{"compound": "an SnS-type monolayer of SnS", "system": "at +4% biaxial strain, relaxed from a polar start", "method": "PBEsol", "remark": "not checked against measurements", "2D membrane stress in the armchair (AC) direction (+ tensile, − compressive) [N/m]": 1.44, "2D membrane stress in the zigzag (ZZ) direction (+ tensile, − compressive) [N/m]": 2.20}
{"compound": "(2×2)-O_hcp/Ru(0001) at θ_O = 0.25", "system": "O atom (bonded to H and C; donating an H bond to O) of intact adsorbed EtCOOH, at a coverage of 0.99/nm²", "method": "r2SCAN ΔSCF on r2SCAN+rVV10 geometries", "remark": "not checked against measurements", "core-level O 1s binding-energy shift (relative to O bonded to H and C in gaseous EtCOOH, after adding the adsorbate-free surface's work function) [eV]": -1.51, "initial-state part of the O 1s shift (relative to O bonded to H and C in gaseous EtCOOH, after adding the adsorbate-free surface's work function) [eV]": 1.04, "final-state (screening) part of the O 1s shift (relative to O bonded to H and C in gaseous EtCOOH, after adding the adsorbate-free surface's work function) [eV]": -2.55}